r2SCAN ΔSCF run on amorphous Ga-Zn oxide (Ga:Zn = 1:2), Ga atom (neighbours O at 1.92, 1.93, 1.96 and 1.99 Å; H at 1.62 Å; nearest metal Zn at 2.97 Å; 1.62 Å from the defect) at an O vacancy holding two H (charge 0; as two H on metals; the missing O was bonded to 1 Ga and 3 Zn; nearest metals Zn at 1.6 Å, Ga at 1.9 Å, Zn at 1.9 Å, Zn at 3.0 Å and Zn at 3.2 Å) (remark: not checked against measurements; a learned potential made the glass) finished: XPS chemical shift ΔE_b of the Ga 2p level relative to its mean in the defect-free film = -0.23 eV
HSE06 ΔSCF on r2SCAN geometries run on amorphous InGaZnO_x (In/Ga/Zn molar ratio 1/1/2), Ga atom (neighbours O at 1.87, 1.95, 1.95 and 1.98 Å; H at 1.72 Å; nearest metal Zn at 2.90 Å; 1.72 Å from the defect) at interstitial H (charge -1; as H on metal; nearest metals Ga at 1.7 Å, In at 1.9 Å, Zn at 2.7 Å, In at 3.1 Å and Zn at 3.2 Å) (remark: not checked against measurements; a learned potential made the glass; usually not the lowest form at this charge; without the cell's charged background, about 0.2 eV higher per unit of positive charge) finished: XPS chemical shift ΔE_b of the Ga 2p level relative to its mean in the defect-free film = 0.00 eV
PBEsol ΔSCF on r2SCAN geometries run on monoclinic gallium(III) oxide, nitrogen-on-oxygen substitution adjacent to a gallium interstitial, charge 0, on the O site with 3 Ga at 1.84 to 1.94 Å, atom: Ga with 3 O at 1.88 to 2.15 Å, 1 N at 1.93 Å and 1 Ga at 2.23 Å, part of the defect (remark: such values missed their lab check, which had only other elements) finished: Ga 2p core-level shift with respect to the site-averaged pristine bulk value = -0.78 eV
HSE06 ΔSCF on r2SCAN geometries run on amorphous InGaZnO4 (cooled at 270 K/ps), Ga atom (with a share of the trapped electrons; neighbours O at 1.86, 1.87 and 1.88 Å; nearest metal Zn at 2.54 Å; 1.76 Å from the defect) at an O vacancy (charge 0; the missing O was bonded to 2 Ga and 1 Zn; nearest metals Zn at 1.6 Å, Ga at 1.8 Å, Ga at 1.8 Å, Zn at 3.2 Å and In at 3.4 Å) (remark: not checked against measurements; a learned potential made the glass) finished: XPS chemical shift ΔE_b of the Ga 2p level relative to its mean in the defect-free film = -0.25 eV
r2SCAN ΔSCF run on amorphous InGaZnO_x (In/Ga/Zn molar ratio 10/1/1), Ga atom (neighbours O at 1.82, 1.82, 1.89 and 1.89 Å; nearest metal In at 3.04 Å), non-defective cell, melt-quench realization 1 (remark: not checked against measurements; a learned potential made the glass) finished: XPS chemical shift ΔE_b of the Ga 2p level relative to its mean in the defect-free film = 0.45 eV
HSE06 ΔSCF on r2SCAN geometries run on 3C-gallium(III) phosphide, phosphorus interstitial, charge +1, atom: Ga with 3 P at 2.22 to 2.26 Å, 2.2 Å from the defect (remark: such values missed their lab check, which had only other elements) finished: Ga 2p binding energy shift with respect to the pristine bulk = 0.66 eV
HSE06 ΔSCF run on amorphous HfO2 on amorphous InGa3Zn2O8, Ga atom (bonded to 5 O at 1.83 to 2.11 Å; 2.2 Å from the defect's centre; 2.5 Å into the amorphous InGa3Zn2O8 from the interface) at an O vacancy (charge +2; 2.5 Å into the amorphous InGa3Zn2O8 from the interface) in a stack (remark: atoms' shifts narrowly missed their lab check; one small model of the interface; includes a wider rearrangement of the stack) finished: Ga 2p core-level shift relative to the same atom in the defect-free structure = 0.85 eV
r2SCAN ΔSCF on HSE06 geometries run on SiO2 on the polar faces of Al0.25Ga0.75N, Ga atom (bonded to 4 N at 1.92 to 1.95 Å; 1.4 Å into the Al0.25Ga0.75N from the interface at the N face (000-1) of Al0.25Ga0.75N) in a stack (remark: atoms' shifts narrowly missed their lab check; one small model of the interface) finished: ΔE_B(Ga 2p) referenced to the average line position inside the Al₀.₂₅Ga₀.₇₅N = 0.32 eV
LAK ΔSCF on r2SCAN geometries run on amorphous In-Ga-Zn oxide (In:Ga:Zn = 4:2:3), Ga atom (neighbours O at 1.87, 1.89, 1.93 and 1.94 Å; H at 1.81 Å; nearest metal In at 3.02 Å; 1.81 Å from the defect) at interstitial H (charge -1; as H on metal; nearest metals Ga at 1.8 Å, In at 1.8 Å, Zn at 2.5 Å, In at 2.8 Å and Ga at 2.8 Å) (remark: not checked against measurements; a learned potential made the glass; usually not the lowest form at this charge; without the cell's charged background, about 0.2 eV higher per unit of positive charge) finished: XPS chemical shift ΔE_b of the Ga 2p level relative to its mean in the defect-free film = 0.07 eV
LAK ΔSCF on r2SCAN geometries run on amorphous In-Ga oxide (In:Ga = 3:1), metal atom (of those within 4 Å) whose 1s level changes most at an O vacancy (charge +2) (remark: not checked against measurements; a learned potential made the glass; without the cell's charged background, about 0.2 eV higher per unit of positive charge; some sites include a lasting rearrangement of the glass) finished: ΔE_B(Ga 2p) relative to the Ga average in the defect-free film (mean of 4 sites where the atom is Ga) = 0.07 eV, lowest Ga 2p chemical shift from the mean gallium binding energy in the defect-free film (4 sites where the atom is gallium) = -0.64 eV, highest Ga 2p core-level shift among 4 Ga sites, relative to the mean Ga 2p binding energy of the defect-free film = 0.39 eV, ΔE_B(In 3d) relative to the In average in the defect-free film (mean of 12 sites where the atom is In) = 0.27 eV, lowest In 3d chemical shift from the mean indium binding energy in the defect-free film (12 sites where the atom is indium) = -0.22 eV, highest In 3d core-level shift among 12 In sites, relative to the mean In 3d binding energy of the defect-free film = 0.78 eV
PBEsol ΔSCF on r2SCAN geometries run on cubic gallium(III) arsenide, arsenic vacancy defect, charge +1, atom: Ga with 3 As at 2.50 to 2.60 Å and 1 Ga at 3.01 Å, 2.0 Å from the defect (remark: such values missed their lab check, which had only other elements; one k-point can split like atoms by about 0.3 eV; less sure, as charge may have moved towards the hole) finished: Ga 2p binding energy shift with respect to the pristine bulk = 0.00 eV
r2SCAN ΔSCF on HSE06 geometries run on amorphous HfO2 on amorphous In3GaZn2O8, Ga atom (bonded to 4 O at 1.82 to 1.86 Å; 6.9 Å into the amorphous In3GaZn2O8 from the interface) in a stack (remark: atoms' shifts narrowly missed their lab check; one small model of the interface) finished: Ga 2p binding energy shift relative to the average inside the amorphous In₃GaZn₂O₈ = -0.14 eV
PBEsol ΔSCF on r2SCAN geometries run on wurtzite GaN (P63mc), In on Ga's site next to a vacancy of N, charge +1, atom: Ga with 3 N at 1.92 to 1.93 Å, 2.0 Å from the defect (remark: such values missed their lab check, which had only other elements) finished: Ga 2p binding energy shift with respect to the pristine bulk = 0.72 eV
r2SCAN ΔSCF run on amorphous InGaZnO_x (In/Ga/Zn molar ratio 1/4/1), Ga atom (with a share of the trapped electrons; neighbours O at 1.86 and 1.94 Å; H at 2.15 Å; nearest metal Zn at 2.40 Å; 2.15 Å from the defect) at an O vacancy holding one H (charge -1; as H on metal; the missing O was bonded to 3 Ga; nearest metals Ga at 1.8 Å, Ga at 2.2 Å, Ga at 2.4 Å, Ga at 2.8 Å and Zn at 3.2 Å) (remark: not checked against measurements; a learned potential made the glass; it may ionize in a larger cell; metals trap two of the electrons, and in HSE06 such forms are almost never as stable as charge +1; without the cell's charged background, about 0.2 eV higher per unit of positive charge) finished: XPS chemical shift ΔE_b of the Ga 2p level relative to its mean in the defect-free film = -0.80 eV
LAK ΔSCF on r2SCAN geometries run on amorphous InGaZnO_x (In/Ga/Zn molar ratio 1/2/1), Ga atom (with a share of the trapped electrons; neighbours O at 1.85, 1.87 and 1.95 Å; nearest metal In at 2.56 Å; 1.63 Å from the defect) at an O vacancy (charge 0; the missing O was bonded to 1 In, 2 Ga and 1 Zn; nearest metals Ga at 1.6 Å, In at 1.7 Å, Ga at 2.1 Å, Zn at 2.5 Å and Zn at 3.6 Å) (remark: not checked against measurements; a learned potential made the glass) finished: XPS chemical shift ΔE_b of the Ga 2p level relative to its mean in the defect-free film = -0.77 eV
HSE06 ΔSCF on r2SCAN geometries run on rutile stannic oxide (#136), fluorine-on-oxygen substitution adjacent to a gallium-on-tin substitution, charge 0, atom: Ga with 5 O at 1.91 to 2.00 Å and 1 F at 2.29 Å, part of the defect (remark: such values missed their lab check, which had only other elements) finished: Ga 2p core-level binding energy shift relative to substitutional Ga on the Sn site in charge state -1 = 0.72 eV